Computed values

Nb2O5 in Pbam by G0W0@r²SCAN -> calculated G₀W₀ quasiparticle band gap 2.96 eV [measured: Nb2O5 (phase not stated): band gap = 3.4 eV (approximate)]
Sc2Hf2ZrN5(110) surface in I4/mmm by r2SCAN -> electron work function 2.08 eV
MgSc7In23TcS48 in R3 by r²SCANh (remark: the magnetic order is undecided) -> largest site-resolved magnetic moment 2.05 Bohr magnetons, μ0M 0.02 T
Ba2SrB2N4 in Fd-3m by r2SCAN -> mean atomic volume 18.4 Å3/atom
NaNi3O6 in C2/m by r²SCAN+U+rVV10 -> enthalpy of formation -1.01 eV per atom
GdIn11Ge6Te36 in P1 by r²SCAN+rVV10 -> mass density 5.30 g/cm3, energy relative to the most stable decomposition products 136 meV atom⁻¹, cohesive energy 2.93 eV per atom
La5Co21B3 in Cm by r2SCAN -> largest site-resolved magnetic moment 1.88 Bohr magnetons, μ0M 0.76 T, absolute value of the spin polarization at EF 53 %
In8W7Se14S8 in P-6 by r2SCAN -> mean atomic volume 26.2 Å3/atom
Th2GeC in R-3m by r²SCAN+rVV10 -> bulk modulus K 119 GPa
Ba2Ni2GaP in Cmc2_1 by r2SCAN -> shear modulus μ 22 GPa, Young's modulus 60 GPa
KPtGa6 in P4/mmm by r2SCAN -> mean atomic volume 19.8 Å3/atom
α-Al2O3 in R-3c by diffusion Monte Carlo on cohesion (with LDA's fixed nodes, against r²SCAN) -> ΔE_coh (DMC − DFT) 0.01 eV per atom
CsPt3In2Ga2 in P4mm by r²SCAN+rVV10 -> mean atomic volume 23.6 Å3/atom
Pt3Ge2 in Pnma by r2SCAN -> enthalpy of formation -0.29 eV per atom
Hf19C11P5S4 in P3m1 by r2SCAN -> mass density 10.76 g/cm3, energy relative to the most stable decomposition products 52 meV atom⁻¹, cohesive energy 7.25 eV per atom, DOS(EF) 0.38 per eV per atom
Ti3O4 in Cmmm by r2SCAN -> shear modulus μ 98 GPa, Young's modulus 251 GPa